Computed values

Crystal  Symmetry  Case  Theory  Remark  Result
Ta  Im-3m  In on Ta's site  PBEsol  this method missed its lab check  isotropic elastic dipole (positive for lattice expansion) 3.7 eV
bare W(110)  -  reaction Mo(PhEt)2 → C16H19Mo* + H* (by C-H scission; Mo(PhEt)2 = bis(ethylbenzene)molybdenum) at a full inhibitor layer of butanal (bound by butanal → C4H7O* + ½ H2; 4.0 per nm²), 1.48 nm² cell, gas at 10 Pa  transition-state theory on optB88-vdW//r2SCAN+rVV10  not checked against measurements; assumes that the H is carried off; with estimated vibrations  log10(r_net / s⁻¹) per site at 150 °C, competing reactions neglected -15.1; log10(r_net / s⁻¹) per site at 250 °C, competing reactions neglected -12.8; log10(r_net / s⁻¹) per site at 350 °C, competing reactions neglected -11.2
aqueous reaction H2O2 + H15FOSi10 (SMILES O[Si]1(F)[SiH]2[SiH2][SiH]3[SiH2][SiH]([SiH2]2)[SiH2][SiH]1[SiH2]3) → H2O + H15FO2Si10 (SMILES O[Si]1(F)O[SiH]2[SiH2][SiH]3[SiH2][SiH]([SiH2]2)[SiH2][SiH]1[SiH2]3)  -  purely implicit solvation in pure water, undissociated molecules at 1 M  LC-ωPBE-D3(BJ)/SMD//B3LYP-D4  checked against only a few measurements  free energy of reaction ΔGr (T = 25 °C) -505.8 kJ/mol
second transition state in the aqueous oxidation of the Si-Si bond of Si(OSiH3)(SiH3)(OH)-SiH3 (a cluster model of silicon with oxygen) by peracetic acid  -  3 further explicit waters, etchant at 1 mol/L, multistep oxidation; at this point: Si-O forms, Si-Si breaks, O-O breaks and 2 H transfers  ωB97M-V/SMD//B3LYP-D4  -  Wiberg bond order (WBO) of the silicon–silicon bond to the leaving group 0.74; intrinsic atomic orbital partial charge on the central silicon atom 1.15 e; IAO charge on the leaving Si 0.36 e
hexagonal La₂O₃  -  Zn_La, M_tot = 1 μ_B at q = -2, M_tot = 0 μ_B at q = -3  HISS  one charge is never the lowest (negative U); such values missed their lab check  E_rel (q = -2, from the q = -3 geometry) 1.72 eV; Huang–Rhys factor in charge state -2, starting from the geometry of charge state -3 58; effective mode energy in charge state -2, one-dimensional -2/-3 configuration coordinate 26 meV; E_rel (q = -3, from the q = -2 geometry) 1.38 eV; Huang–Rhys factor in charge state -3, starting from the geometry of charge state -2 61; effective mode energy in charge state -3, one-dimensional -2/-3 configuration coordinate 19 meV
amorphous In-Ga-O with In:Ga = 2:1  -  O atom (bonded to 1 In and 2 Ga; 2.82 Å from the defect) at interstitial H (charge +1; as a hydroxyl; nearest metals Ga at 2.5 Å, Ga at 2.6 Å, Ga at 2.6 Å, In at 2.8 Å and In at 2.9 Å)  HSE06 on r2SCAN geometries  such values missed their lab check; a learned potential made the glass  ¹⁷O QCC (C_Q) 4.80 MHz
clean (111) facet of Pt  -  3-hexyne adsorbed, in-plane cell area 1.07 nm², pressure of the gas 10 Pa  transition-state theory on optB88-vdW//r2SCAN+rVV10  not checked against measurements; its electronic state is in doubt  base-10 logarithm of the equilibrium fractional coverage of the intact adsorbate at 250 °C, without reactions 0.0
bare Ru(0001)  -  tetrakis(dimethylamido)hafnium adsorbed on a full inhibitor layer of butanal (bound by butanal → C4H7O* + ½ H2; 3.8 per nm²), less one molecule per cell,, 1.57 nm² cell, gas at 10 Pa  transition-state theory on optB88-vdW//r2SCAN+rVV10  not checked against measurements; with estimated vibrations  base-10 logarithm of the equilibrium fractional coverage of the intact adsorbate at 250 °C, without reactions -10.2
amorphous In-Ga-Zn-O (In:Ga:Zn = 1:3:6)  -  Zn atom (bonded to 6 O; to 4 O without the defect; 2.48 Å from the defect) at interstitial H (charge +1; as a hydroxyl; nearest metals Ga at 2.3 Å, Zn at 2.5 Å, In at 2.6 Å, In at 2.9 Å and Ga at 2.9 Å)  r2SCAN  such values missed their lab check; a learned potential made the glass  nuclear quadrupole coupling constant C_Q of ⁶⁷Zn -27.0 MHz; quadrupolar asymmetry 0.12
bare TiSi₂(001) (C54 phase) vs OH-terminated amorphous SiO₂ (4.1 groups/nm²)  -  initial uptake of HfCl4 with no inhibitor, partial pressure of the precursor: 10 Pa  transition-state theory on rev-vdW-DF2//r2SCAN+rVV10 (no better than guessing on published processes)  this method missed its lab check on sticking probabilities; first steps on ideal surfaces, not a film's selectivity; one patch of a glass that a learned potential made; the slab has a lower form; this approach missed its lab check on selectivity; uptake on TiSi2(001) may be too high  lg of the uptake rate on TiSi₂(001) relative to that on SiO₂, at 150 °C 0.1; lg of the uptake rate on TiSi₂(001) relative to that on SiO₂, at 250 °C 0.4; lg of the uptake rate on TiSi₂(001) relative to that on SiO₂, at 350 °C 1.0
gas-phase reaction e + GaH₃(AsH₃) → AsH₃⁺ + GaH₃ + 2e  -  -  CCSD(T)//ωB97X-D3(BJ)  not checked against measurements  thermodynamic energy threshold E_thr at 0 K 10.05 eV
gas-phase dissociation AlCpCl → AlCp + Cl  -  -  r2SCAN-D4//ωB97X-D3(BJ)  not checked against measurements  energy required to break the bond at T = 0 K 3.07 eV
α-quartz SiO2  P3221  B on Si's site next to Ge on Si's site, charge 0, spin 1/2, about C1 symmetry, nucleus: Si with 4 O at 1.61 to 1.62 Å, 3.65 Å from the atom with the most spin  DD-PBE0 on HSE06 geometries  -  Voronoi spin population of the atom 0.000 electrons
ZnO (P63mc) with Al on 2.08% of the Zn sites (8.8×10²⁰ cm⁻³)  -  periodic array of neutral dopants, at the undoped r2SCAN lattice, no spin-orbit coupling  LAK on r2SCAN geometries  the same calculation in HSE06 missed its lab check  c-axis optical effective mass of the undoped host at the same electron density in the rigid-band approximation 0.427 mₑ; optical effective mass normal to c of the undoped host at the same electron density in the rigid-band approximation 0.443 mₑ
amorphous Si₃N₄ surface with 4.3 NH₂ nm⁻² and 4.3 NH nm⁻²  -  reaction [C2H3O2]* + Hf(NMe2)4 → NMe2* + [C2H3O2]Hf(NMe2)3 (Hf(NMe2)4 = tetrakis(dimethylamido)hafnium) at a full inhibitor layer of acetic acid (bound by AcOH + NH2* → C2H3O2* + NH3; 4.3 per nm²), in-plane cell area 1.16 nm², pressure of the gas 10 Pa  transition-state theory on HSE06-D3(BJ)//r2SCAN+rVV10  not checked against measurements; an unconfirmed saddle; its edge-sharing tetrahedra may be unusually reactive; one patch of a glass that a learned potential made; the slab has a lower form; with estimated vibrations  log10(r_net / s⁻¹) per site at 150 °C, competing reactions neglected -20.1; log10(r_net / s⁻¹) per site at 250 °C, competing reactions neglected -17.5; log10(r_net / s⁻¹) per site at 350 °C, competing reactions neglected -15.6
Si-H bond oxidation by H₂O₂ in aqueous solution (Si cluster model SiH(SiH₃)₂-H)  -  3 additional explicit water molecules, 1 M etchant, stepwise oxidation  LC-ωPBE-D3(BJ)/SMD//B3LYP-D4  this method missed its lab check  activation free energy at 25 °C (largest rise from the reactants or any earlier minimum) 165.8 kJ/mol; common logarithm of the transition-state theory (TST) rate per bond per second in 1 molar etchant at 25 °C -16.3
Cu-for-Ta substitution in amorphous Ta₇₅Si₂₅  -  site average  RPBE on r2SCAN geometries  not checked against measurements; a learned potential made the glass; sites were chosen for an easy hop of the host's atom  binding energy of the solute–V_Ta pair at neighbouring sites (positive = bound) 0.11 eV; hopping barrier to a neighbouring vacant Ta site 0.46 eV; ΔEa vs Ta self-diffusion, vacancy hop (barrier difference − binding) -0.11 eV
Al substituting for Ti at the 180° domain wall on (100) in tetragonal PbTiO₃  -  a and b fixed to the SrTiO₃ lattice, q = -1, defect site (0.5, 0.5, 0.5) in the paraelectric reference cell, 65 Å² of wall per defect  LDA on r2SCAN+rVV10 geometries  not checked against measurements; uncorrected for its images' field, which can attract the wall  defect binding energy at the domain wall, where positive values favour binding 0.124 eV; absolute energy difference between the two domains 0.002 eV
rearranged form of amorphous InGaZnO4 with OH, after replacing 5.2 OH per nm² by Cl  -  reaction OH(surface) + HCl(g) → Cl(surface) + H2O(g), 1.16 nm² cell  HSE06//r2SCAN+rVV10  not checked against measurements; a rebuilt layer, which a real surface needn't reach; one patch of a glass that a learned potential made  mean energy change of the reaction on going from zero to this coverage -0.52 eV; mean reaction energy between 3.4 nm⁻² and this coverage -0.16 eV
amorphous Ga-Zn-O with Ga:Zn = 1:1  -  Ga atom (bonded to 4 O; 3.28 Å from the defect) at interstitial H (charge -1; as H on metal; nearest metals Zn at 1.7 Å, Zn at 1.9 Å, Ga at 2.4 Å, Ga at 3.2 Å and Zn at 3.3 Å)  HSE06 on r2SCAN geometries  such values missed their lab check; a learned potential made the glass; usually not the lowest form at this charge  quadrupole interaction constant C_Q of the ⁷¹Ga nucleus 18.4 MHz
gas-phase dissociative electron attachment e⁻ + V(NMe2)2 → V(NMe2) + NMe2⁻  -  -  B2GP-PLYP-D3(BJ)//ωB97X-D3(BJ)  not checked against measurements  thermodynamic energy threshold E_thr at 0 K 2.81 eV
Si–O bond cleavage in Si(OH)F₂-OSi(OH)₃ (SiO₂ cluster model) by HF₂⁻ and NH₄⁺ in aqueous solution  -  with 3 extra water molecules treated explicitly, 1 mol L⁻¹ preassembled etchant, via an associative pathway  PBE0-D3(BJ)/SMD//B3LYP-D4  this method missed its lab check  ΔG‡ of TS4 (Si–O bond scission) measured from the separated reactants at 25 °C 11.1 kJ/mol; relative free energy of the product complex (PC) at 25 °C, with the sum of the isolated reactants set to zero -15.1 kJ/mol
(Gd, Nb) co-doped monoclinic HfO₂ (P21/c) with 6.25% Gd and 6.25% Nb on the cation sites  -  zero stress, one Hf₂₈Gd₂Nb₂O₆₄ special quasirandom structure (SQS)  HSE06  not checked against measurements; 4f levels left out  theoretical energy band gap (counting any defect levels) 4.61 eV
Rh–S bond in gas-phase RhS  -  -  B2GP-PLYP-D3(BJ)//ωB97X-D3(BJ)  not checked against measurements; a ground state's spin is unsure; an atom's spin-orbit lowering may be too small  energy required to break the bond at T = 0 K 3.72 eV